DFT results

According to r2SCAN+rVV10, Ir(SH)Se (P3m1) has a computed min. direct gap (incl. SOC) of 1.68 eV.
At the DFT-r2SCAN level, Y2IrGa8 (P4/mmm) shows a ħω_p (intraband, unscreened) of 5.28 eV, a lowest bare plasma energy over all polarisations of 3.63 eV, a lowest plasmon frequency of 14.67 eV, a localized surface plasmon resonance quality factor −ε1/ε2 at 633 nm of 0.28, a solar absorptance of an opaque sample of 35 % and a visible light transmittance of a 10 nm film of 19 %.
According to r2SCAN shifted to the HSE06 gap, BPSe4 (I-4) has a n⊥c (λ = 589 nm) of 2.93 and a n (E ∥ c, λ = 589 nm) of 2.78.
At the DFT-r2SCAN level, Ca2MgNi4P3 (P-4m2) shows a DOS(EF) of 0.53 per eV per atom.
According to r2SCAN+rVV10, Cs3Tl2AgBr9 (P-3m1) has a partial DOS of Tl 6s states at EF per eV and Tl atom of 0.22, a partial DOS of Tl 6p states at EF per eV and Tl atom of 0.030, a partial DOS of Ag 4d states at EF per eV and Ag atom of 0.060 and a partial DOS of Br 4p states at EF per eV and Br atom of 0.077.
At the DFT-r2SCAN level, KMgRhF6 (Imma) shows a magnitude of e²qQ/h at the Mg site of 8.94 MHz, a Mg NQR frequency ν_NQR (highest line) of 2.68 MHz, a rhodium electric field gradient (Vzz) of 4.72 ×10²¹ V/m² and a Rh quadrupolar asymmetry parameter ηQ of 0.35.
According to DFT-HSE06, LiY5Se8 (F-43m) has a computed min. direct gap of 2.78 eV, a computed energy gap including spin-orbit interaction of 2.65 eV and a computed min. direct gap (incl. SOC) of 2.65 eV.
According to DFT-r2SCAN, Sc6Sb2AsSe3 (C2/m) has a reflectance at 450 nm of 34 %, a reflectance at 550 nm of 33 %, a reflectance at 633 nm of 33 % and a reflectance at 650 nm of 33 %.
At the r2SCAN+rVV10 level, La8SiBi3Te4 (R-3m) shows an ε2 at 0.5 eV excluding the intraband (Drude) term of 1.9, an ε2 at 0.75 eV excluding the intraband (Drude) term of 1.3, an ε2 at 1 eV excluding the intraband (Drude) term of 0.88, an ε2 at 1.25 eV excluding the intraband (Drude) term of 1.5, an ε2 at 1.5 eV excluding the intraband (Drude) term of 5.1 and an ε2 at 2 eV excluding the intraband (Drude) term of 6.9.
At the DFT-r2SCAN level, YNi3Ga2 (P6/mmm) shows an ε2 at 3 eV excluding the intraband (Drude) term of 11 and an ε2 at 5 eV excluding the intraband (Drude) term of 7.7.
According to DFT-r2SCAN, La3Mg2Al7 (R-3m) (remark: metallic, and in good metals electrons carry most of the heat) has a bulk modulus divided by modulus of rigidity of 1.29, a longitudinal sound velocity of 5.74 km/s, a shear wave velocity of 3.54 km/s, a mean sound speed of 3.91 km/s, a Debye characteristic temperature of 415 K and a minimum lattice thermal conductivity of 0.91 W/mK.
At the r2SCAN+rVV10 level, Y8Si3PTe4 (R-3m) shows a n(Y 4d) per atom summed over filled states of 2.0, a n(Si 3p) per atom summed over filled states of 3.3, a DOS-weighted average of E − EF over occupied Si 3p states of -1.65 eV, a n(P 3p) per atom summed over filled states of 4.0, a DOS-weighted average of E − EF over occupied P 3p states of -3.00 eV and a n(Te 5s) per atom summed over filled states of 1.6.
At the r2SCAN+rVV10 level, BaCaGeSe4 (P21/m) shows an electron density-of-states effective mass of 0.91 m0, an effective density of states at the conduction band edge at room temperature of 2.2e+19 cm⁻³, an energy separation between the two lowest conduction bands of 0.11 eV, a hole mass of 0.69 m0, a mdh* of 1.1 m0 and a Nv at room temperature of 2.9e+19 cm⁻³.
At the DFT-r2SCAN level, NaBi(CO3)2 (Pmc21) shows an E_form of -1.59 eV/atom.
According to r2SCAN + spin-orbit coupling, C14H11FN2OS (P-1) has a valence-band spin splitting Δv of 0.00 meV, a valence-band linear Rashba/Dresselhaus spin-splitting coefficient of 0.00 eV Å, a CB spin splitting of 0.00 meV and a conduction-band spin-splitting coefficient α of 0.00 eV Å.
At the DFT-r2SCAN level, Sn2P5O15 (Pc) shows an effective electron mass at 3° to the a direction of 10 m0 and a me* at 3° from the ab-plane normal of 48 m0.
At the DFT-r2SCAN level, PtAu2 (I4/mmm) shows an ε2 at 3 eV excluding the intraband (Drude) term of 10 and an ε2 at 5 eV excluding the intraband (Drude) term of 5.4.
According to r2SCAN+U, RbSrCrO4 (P21/m) has an electron density-of-states effective mass of 2.8 m0, an effective density of states at the conduction band edge at room temperature of 1.2e+20 cm⁻³, an energy separation to the next conduction band of the same spin of 0.15 eV, an absolute energy difference between the majority- and minority-spin conduction band edges of 0.80 eV, a hole mass of 12 m0 and a mdh* of 8.4 m0.
At the DFT-r2SCAN level, Ta3C2 (R-3m) (remark: metallic, and in good metals electrons carry most of the heat) shows a κe (Wiedemann–Franz, 300 K) of 52 W/mK, a bulk modulus divided by modulus of rigidity of 1.64, a longitudinal sound velocity of 5.98 km/s, a shear wave velocity of 3.47 km/s, a mean sound speed of 3.85 km/s, a Debye characteristic temperature of 491 K and a minimum lattice thermal conductivity of 1.3 W/mK.
At the r2SCAN+rVV10 level, Ag2MgInSe4 (I-4) shows an ε2 at 3 eV excluding the intraband (Drude) term of 3.8 and an ε2 at 5 eV excluding the intraband (Drude) term of 6.7.
At the r2SCAN+U level, YFeF6 (R-3) shows an average volume per atom of 15.8 Å³ per atom.
At the DFT-HSE06 level, MnSn2F6 (C2/c) shows a computed Eg of 4.60 eV.
According to DFT-r2SCAN, V2Al5Ge5 (Cmcm) has an average imaginary part of the interband relative permittivity (800–2500 nm) of 36.
According to DFT-r2SCAN, CaYPt4Si4 (P4mm) has a wavelength of the reflectance dip of 440 nm and a reflectance at the local minimum of the reflection spectrum of 33 %.
According to r2SCAN+rVV10, ordered Bi2Se1.5S1.5 (Pmc21) has a 11 component of the elastic stiffness tensor in Voigt notation of 86.0 GPa, a 12 component of the elastic stiffness tensor in Voigt notation of 29.8 GPa, a 13 component of the elastic stiffness tensor in Voigt notation of 23.7 GPa, a 22 component of the elastic stiffness tensor in Voigt notation of 66.7 GPa, a 23 component of the elastic stiffness tensor in Voigt notation of 20.7 GPa and a 33 component of the elastic stiffness tensor in Voigt notation of 40.9 GPa.
At the r2SCAN+rVV10 shifted to the HSE06 gap level, KCaAsS4 (P21/m) shows a refractive index in the long-wavelength limit of 2.12, an ε∞ of 4.50, a RI at 589 nm of 2.21, a Δn(λ → ∞) of 0.070, a birefringence (λ = 589 nm) of 0.088 and a Vd of 17.
According to DFT-HSE06, Ag3SbCl8 (C222) has a computed min. direct gap of 1.44 eV, a computed energy gap including spin-orbit interaction of 1.37 eV and a computed min. direct gap (incl. SOC) of 1.44 eV.
At the DFT-r2SCAN level, SrAl4O7 (C2/c) shows an electron effective mass of 0.44 m0.
At the DFT-r2SCAN level, Sr2Ni3 (Cmce) shows an average Sr Bader charge of 1.20 e and an average Ni Bader charge of -0.80 e.
At the DFT-r2SCAN level, SrGaGeH (P3m1) shows an energy separation between the two highest valence bands of 0.00 eV.
At the DFT-r2SCAN level, La2RhPt4Ga3 (P-4m2) shows a lightness in the CIE L*a*b* color space of 79, an a* of 0.00, a b* coordinate in CIELAB colour space of 8 and a CIELAB chroma C* of 8.
At the DFT-r2SCAN level, Cu5ZnAl (Cmcm) shows an E_form of -0.06 eV/atom.